Computed values

HfO2/SiO2 on (001) Si0.75Ge0.25 coherently strained to silicon, O atom (bonded to 2 Si at 1.61 to 1.65 Å with an angle of 138°; 4.7 Å from the defect's centre; 1.0 Å into the amorphous SiO2 from the Si0.75Ge0.25/SiO2 interface at the channel's upper face) at an O vacancy with added 2 F (charge 0; 0.2 Å into the Si0.75Ge0.25 from the Si0.75Ge0.25/SiO2 interface at the channel's upper face) in a stack
functional: r2SCAN ΔSCF on HSE06 geometries
remark: atoms' shifts narrowly missed their lab check; one small model of the interface; the alloy is an ordered stand-in
core-level O 1s binding-energy shift (relative to the same atom without the defect): -0.24 eV

beta-Si3N4 [P63/m], Hf on Si's site next to a vacancy of N, on the N site with 3 Si neighbours at a mean 1.73 Å, net spin 1 μB at charge +2 and 0 μB at charge +1
functional: DD-r2SCAN
remark: one charge is never the lowest (negative U); one vibration describes it poorly; such barriers missed their lab check, and real ones can be far lower
classical capture barrier from the configuration-coordinate curves (hole capture at charge +1): 0.10 eV

amorphous SiO2 with 4.1 OH per nm², O atom (bonded to C and Hf; one of 4 alike) of intact adsorbed Hf(OEt)4, coverage 0.34 per nm²
functional: HSE06 ΔSCF on r2SCAN+rVV10 geometries
remark: not checked against measurements; one small patch, and a learned potential made the glass; the surface is metastable, as it has a lower form; at best metastable, as a reacted form is lower
core-level O 1s binding-energy shift (relative to O bonded to C and Hf in gaseous Hf(OEt)4, a mean over 4 such atoms): 0.11 eV

SiH3CH3(ads) → CH3(ads) + SiH3(ads) on Si-terminated MoSi2(112) (tetragonal phase) precovered with 6.5×10¹⁴ Br atoms/cm², 1.24 nm² cell
functional: optB88-vdW//rev-vdW-DF2
remark: the same calculation in rev-vdW-DF2 missed its lab check on clean surfaces' barriers; the surface itself rearranges; the layer rearranges into a higher form than its reference, and a lower one may exist; the layer has a lower arrangement that the search missed
reverse activation barrier from the separately adsorbed products: 2.66 eV

a-In–Ga–Zn–O with cation ratio In:Ga:Zn = 5:1:3, O atom (bonded to 4 In; 3.47 Å from the defect) at an O vacancy (charge +2; the missing O was bonded to 2 In and 2 Zn; nearest metals Zn at 1.8 Å, Zn at 2.0 Å, In at 2.4 Å, In at 2.4 Å and Ga at 3.1 Å)
functional: r²SCAN
remark: not checked against measurements; a learned potential made the glass; includes a lasting rearrangement of the glass; without the cell's charged background, about 0.2 eV higher per unit of positive charge; with the core hole its sign may differ
initial-state O 1s binding-energy shift (relative to its element's mean in the defect-free film): 0.05 eV
initial-state O 1s binding-energy shift (relative to the same atom without the defect): 0.03 eV

amorphous HfO2, reaction Hf-O + H2S → Hf-SH + H-O of one molecule with one Hf-O bond, at one 2.12 Å bond picked for a low transition state, with the attacked Hf bonded to 7 O, and the leaving O to 3 Hf at angles of 103° and 141° to the bond
functional: r2SCAN+rVV10
remark: a learned potential made the glass; other bonds change too; the attacked bond doesn't fully break
zero-point correction to the reaction energy (from the free gas and the empty glass): 0.18 eV

1T-HfS2, Ru interstitial (Ru_i), in the growth that favours it most, with chemical potentials relative to the elements of 0 eV for Ru
functional: r2SCAN+rVV10 with HSE06 band edges
remark: a lower state may be missing; not checked against measurements
formation energy with Fermi level at valence band top (charge +2): -1.63 eV
formation energy with Fermi level at valence band top (charge +1): -0.15 eV
formation energy with Fermi level at valence band top (charge 0): 1.41 eV
formation energy with Fermi level at valence band top (charge -1): 2.98 eV
formation energy with Fermi level at valence band top (charge -2): 4.69 eV
formation energy with Fermi level in mid gap: 0.23 eV

reaction of AlH(CH3)2 with CH3SH to form AlH(CH3S)(CH3) and CH4 in the gas phase
functional: ωB97M-V//ωB97X-D3(BJ)
remark: this method missed its lab check on activation energies
activation enthalpy at 298 K (from separated reactants, singlet path): 17.4 kJ/mol

COOH adsorbate on Ir(211) precovered with ethylcyclopentadienyl at an areal density of 1.6 nm⁻², 1.82 nm² cell
functional: rev-vdW-DF2
shortest bond from adsorbate O to surface Ir: 2.15 Å
shortest bond from adsorbate C to surface Ir: 1.97 Å
longest O-C bond length within the adsorbate: 1.35 Å
O-H bond length within the adsorbate: 0.98 Å

gas-phase ligand transfer Rh(hfacac)(CO)2 + Al(CH3)2Cl -> RhCl(CO)2 + Al(hfacac)(CH3)2, hfac: hexafluoroacetylacetonate
functional: transition-state theory with Eckart tunneling on PBE0-D3(BJ)//ωB97X-D3(BJ)
remark: not checked against measurements; overstated, as the saddle lies below the reactants
log10 of the rate constant in cm³ molecule⁻¹ s⁻¹ (100 °C, high-pressure limit): -10.8
log10 of the rate constant in cm³ molecule⁻¹ s⁻¹ (200 °C, high-pressure limit): -11.9
log10 of the rate constant in cm³ molecule⁻¹ s⁻¹ (300 °C, high-pressure limit): -12.6
log10 of the rate constant in cm³ molecule⁻¹ s⁻¹ (400 °C, high-pressure limit): -13.0

cubic Y2O3, Ge incorporated on the Y sublattice neighboring a H interstitial (Ge_Y–H_i), charge -1, spin 1/2, on the Y site with 6 O at a mean 2.28 Å, about C1 symmetry, nucleus: Ge with 2 O at 1.92 to 1.93 Å, part of the defect and with the most spin
functional: PBEsol on HSE06 geometries
remark: this charge is never the stable one; the isotropic part lacks core polarization
isotropic ⁷³Ge hyperfine coupling a: 19.1 MHz
axial ⁷³Ge hyperfine coupling b (A∥ = a + 2b): -27.7 MHz

diffusion of the pair of substitutional As and a vacancy on Si sites along the (131) twin boundary in C54 TiSi2, with a the shortest axis and c the longest
functional: GGA-PBEsol
remark: not checked against measurements
migration barrier (along [10-1]): 1.63 eV
migration barrier (in the plane, perpendicular to [10-1]): 1.68 eV
migration barrier in the easiest direction minus the bulk's: 0.85 eV
migration barrier in the easiest direction minus the bulk's, plus the segregation energy: -0.39 eV

an α-In2Se3-type monolayer of AlInS3 (S-Al-S-In-S from the bottom), the polar form is the one with its fourfold metal below, in a form that is polar, but stacked as AbBaC, on the polar form's lattice
functional: r2SCAN+rVV10
remark: not checked against measurements
energy relative to the polar form: -5.44 meV per 5-atom cell

oxygen vacancy with incorporated hydrogen near the interface between amorphous SiO2 and the amorphous InGaZnO4 beneath it, 6.4 Å into the amorphous InGaZnO4 from interface 1
functional: r²SCAN
remark: one site in one model; the defect moves or rebonds away from this site; a lower structure may be missing; the passivant doesn't stay bonded at the defect; includes a wider rearrangement of the stack; an unsure charge correction; its depth differs with its charge; not checked against measurements
binding energy (positive if bound) relative to interstitial H 6.0 Å into the amorphous InGaZnO4 (Fermi level at the VBM of amorphous InGaZnO4): -0.29 eV
binding energy (positive if bound) relative to interstitial H 6.0 Å into the amorphous InGaZnO4 (Fermi level at mid-gap of amorphous InGaZnO4): -0.29 eV
binding energy (positive if bound) relative to interstitial H 6.0 Å into the amorphous InGaZnO4 (Fermi level at the CBM of amorphous InGaZnO4): -0.29 eV

SiO2 on the polar faces of GaN, Si atom (bonded to 2 O at 1.64 to 1.67 Å, 1 N at 1.79 Å and 1 Ga at 2.48 Å; 1.4 Å from the defect's centre; 1.1 Å into the amorphous SiO2 from the interface at the N face (000-1) of GaN) at an O vacancy (charge 0; 1.7 Å into the amorphous SiO2 from the interface at the N face (000-1) of GaN) in a stack
functional: HSE06 ΔSCF
remark: atoms' shifts narrowly missed their lab check; one small model of the interface; the frozen core made Si's shifts 12% too large in test molecules
core-level Si 2p binding-energy shift (relative to the mean line inside the amorphous SiO2 without the defect): -1.04 eV

the gas-phase oxidative addition RhCl3 + H2S → RhH(SH)Cl3
functional: ωB97X-D3(BJ)
remark: a species has a lower, rearranged form
Hirshfeld charge on the Rh in the product: 0.39 e

Cu on Ta's site in amorphous Ta4N5, mean over sites
functional: r²SCAN
remark: not checked against measurements; a learned potential made the glass; some hops differ from the host atom's; only 1 site gave a value; sites were chosen for an easy hop of the host's atom
binding energy to a neighbouring Ta vacancy (positive if they attract): -0.84 eV

Al(CH3)2Cl on Al/Ni-terminated NiAl(110) with 22.4 preadsorbed Ni atoms per nm², 0.94 nm² cell
functional: rev-vdW-DF2
remark: the surface itself rearranges; the program warned about an electronic state; the layer rearranges into a higher form than its reference, and a lower one may exist
net Bader charge on the adsorbate: 0.36 e
work function change on adsorption: -0.75 eV
highest harmonic wavenumber of the adsorbate: 3020 cm-1

amorphous In-Ga-Zn oxide (In:Ga:Zn = 2:1:1), In atom (neighbours O at 2.09, 2.12 and 2.17 Å; H at 1.91 Å; nearest metal Ga at 3.17 Å; 1.71 Å from the defect) with the most spin in its sphere at an O vacancy holding one H (charge 0; as H on metal; the missing O was bonded to 2 In and 1 Ga; nearest metals In at 1.7 Å, Ga at 2.0 Å, In at 2.2 Å, Zn at 3.8 Å and In at 3.9 Å)
functional: r²SCAN
remark: a learned potential made the glass; it may ionize in a larger cell; this form is never the stable one in HSE06
net s spin on the atom (in its PAW sphere): 0.072 electrons
net p spin on the atom (in its PAW sphere): 0.049 electrons
net d spin on the atom (in its PAW sphere): 0.011 electrons

hydroxylated monoclinic ZrO2(-111), with 4.5 bridging OH per nm², surface Zr atom (bonded to 6 O, and to C of the adsorbate; 1.6 Å below the adsorbate-free surface's top heavy atom) beside intact adsorbed hexafluorobutadiene, coverage 0.75 per nm²
functional: HSE06 ΔSCF on r2SCAN+rVV10 geometries
remark: its lab check passed, but had no case like this; its calibration, in a metal, may not carry over; less sure for a transition metal in a compound
core-level Zr 3d5/2 binding energy (from the vacuum level of the adsorbate-free surface, calibrated to one measured line): 185.65 eV

bixbyite In2O3, N incorporated on the O sublattice neighboring Ti incorporated on the In sublattice (N_O–Ti_In), charge +1, spin 1/2, on the In site with 6 O at a mean 2.19 Å, about C1 symmetry, nucleus: In with 5 O at 2.14 to 2.22 Å and 1 N at 2.21 Å, 2.21 Å from the atom with the most spin
functional: r2SCAN on HSE06 geometries
remark: this charge is never the stable one; the isotropic part lacks core polarization
isotropic ¹¹⁵In hyperfine coupling a: -153 MHz
axial ¹¹⁵In hyperfine coupling b (A∥ = a + 2b): -1.81 MHz

yttrium-doped AlN, hexagonal BN-like polymorph with planarity enforced, 8.33% cation-site doping, clamped to the wurtzite phase's (0001) plane at +2% biaxial strain, one quasi-random Al44Y4N48 cell
functional: DFT-LDA
remark: not checked against measurements
lattice constant a: 3.212 Å
lattice constant c: 4.354 Å

A-type La2O3, N incorporated on the O sublattice neighboring Zr incorporated on the La sublattice (N_O–Zr_La), charge +3, spin 1/2, on the O site with 4 La at a mean 2.39 Å, about C1 symmetry, nucleus: Zr with 5 O at 2.08 to 2.17 Å and 1 N at 2.25 Å, part of the defect, 2.25 Å from the atom with the most spin
functional: r2SCAN on HSE06 geometries
remark: the isotropic part lacks core polarization; in a test radical the isotropic part was over 25% off the all-electron value
axial ⁹¹Zr hyperfine coupling b (A∥ = a + 2b): -1.73 MHz

Ge dangling bond (backed by two Si and one Ge) with Sb in place of the Ge near the interface of SiO2 on relaxed Si0.5Ge0.5(001), 0.9 Å into the Si0.5Ge0.5 from interface 1
functional: TASK
remark: one site in one model; shallow levels aren't counted
stable charge across the gap of Si0.5Ge0.5: 0.00 e

AlN, Sc incorporated on the Al sublattice neighboring a vacant Al site (Sc_Al–Va_Al), charge -1, spin 1, about Cs symmetry, nucleus: Al with 4 N at 1.87 to 1.90 Å, 1.87 Å from the atom with the most spin, mean of 2 alike
functional: HSE
remark: the isotropic part lacks core polarization
isotropic ²⁷Al hyperfine coupling a: -14.2 MHz
axial ²⁷Al hyperfine coupling b (A∥ = a + 2b): 0.57 MHz

bare GaN(10-10), ordered monolayer of the alcohol C4H10O (R-OH → RO* + H*, R = butyl, H* on a surface anion), 2.43 molecules per nm², 2 per cell
functional: optB88-vdW on rev-vdW-DF2 geometries
remark: this kind of calculation missed its lab check; such changes were mostly too negative
change in work function on coating (the step in the vacuum level, with no band bending): -0.50 eV

gaseous SiH2(SH), name: dihydrido(sulfanyl)silicon
functional: binary-encounter-Bethe (BEB) theory on G0W0 levels//ωB97X-D3(BJ)
remark: this method missed its lab check
peak total electron-impact ionization cross section: 8.84 Å²

reaction H2O* + I* → HI* + OH* on the Pt(111) surface
functional: harmonic transition-state theory on optB88-vdW//rev-vdW-DF2
remark: the same calculation in rev-vdW-DF2 missed its lab check on barriers; probably too high; no saddle, and the path may rise further
log10 of the forward rate constant in s⁻¹ (200 °C, per site at unit coverages): -8.7
log10 of the forward rate constant in s⁻¹ (300 °C, per site at unit coverages): -4.9
log10 of the forward rate constant in s⁻¹ (400 °C, per site at unit coverages): -2.3

a-In-Zn-O (cation ratio In:Zn = 1:5), O atom (bonded to 4 Zn; 2.73 Å from the defect) at an O vacancy holding two H (charge 0; as two H on metals; the missing O was bonded to 4 Zn; nearest metals Zn at 1.9 Å, Zn at 1.9 Å, Zn at 2.3 Å, Zn at 2.4 Å and Zn at 3.1 Å)
functional: r²SCAN
remark: such values missed their lab check; a learned potential made the glass
quadrupole coupling C_Q of ¹⁷O: -2.99 MHz
field-gradient asymmetry η: 0.60

GaAs, Si incorporated on the As sublattice neighboring Zn incorporated on the Ga sublattice (Si_As–Zn_Ga), charge -1, spin 1/2, about C3v symmetry, nucleus: Ga with 4 As at 2.45 to 2.46 Å, 6.14 Å from the atom with the most spin, mean of 3 alike
functional: HSE
net spin on the atom (in its Voronoi cell): 0.008 electrons
net s spin on the atom (in its PAW sphere): 0.001 electrons
net p spin on the atom (in its PAW sphere): 0.005 electrons
net d spin on the atom (in its PAW sphere): 0.001 electrons

N2O(ads) → N2(ads) + O(ads) on Mo(110) at a N(CH3)2 precoverage of 4.5 nm⁻², 1.12 nm² cell
functional: harmonic transition-state theory on rev-vdW-DF2
remark: this method missed its lab check on clean surfaces' barriers; an adsorbed state may be short-lived; it may split as it lands; the barrier may be far too high, as the path may not begin at the reactant's lowest pose; the barrier may be far too high, as the top wasn't joined to the reactant; no saddle, as the path falls straight to the products
log10 of the forward rate constant in s⁻¹ (200 °C): 9.8
log10 of the forward rate constant in s⁻¹ (300 °C): 10.3
log10 of the forward rate constant in s⁻¹ (400 °C): 10.6

intermediate on the aqueous HO2⁻ oxidation pathway for the Si-Si bond of the Si(SiH3)(OH)2-SiH3 silicon cluster, 6 further explicit waters, etchant at 1 mol/L, multistep oxidation; at this point: adduct
functional: B3LYP-D4/C-PCM
Si-Si distance (bond to the leaving group): 2.389 Å